| compound | space group | functional | energy per atom referenced to the Cm structure [meV per atom] |
|---|---|---|---|
| ordered Mg0.5Zn0.5O | #156 | rigid-ion Morse (force field) | 0.410 |